{"compound": "adsorbate-free Ir(111)", "system": "surface Ir atom (bonded to 9 Ir, and to C of the adsorbate; 0.2 Å above the adsorbate-free surface's top heavy atom) beside intact adsorbed CO, at a coverage of 0.98/nm²", "method": "r2SCAN+rVV10", "d_min(Ir–Ir) [Å]": 2.74, "longest Ir–Ir bond [Å]": 2.84, "Ir(surface)-C(adsorbate) bond distance [Å]": 1.83}